Computed values

Formula	Space group	Case	Method	Remark	Result
Ti3Ag4	I4/mmm	neutral Ag vacancy (next to 8 Ag and 6 Ti), 35-atom cell	GGA-PBEsol	-	density of states within about 0.4 eV of the Fermi level 0.699 states/eV per atom; spin polarisation near the Fermi level 6.96 %; net spin moment of the cell 3.068 μB; largest spin moment on one atom 0.550 μB
K2Ag2ZrS4	C2, No. 5	neutral Zr on the Ag site (site 1 of 2), 36-atom cell	revPBE0	doubtful	theoretical widest gap near the Fermi level 1.778 eV
C49 titanium disilicide(110) surface	Cmcm, No. 63	6.8 Å film	PET-OMat-S (machine-learned potential)	-	surface energy 1.83 J/m2
barium stannate(11-20) surface	R-3, No. 148	11.4 Å film	LDA	doubtful: it includes the strain energy of another functional's geometry	surface energy 0.86 J/m2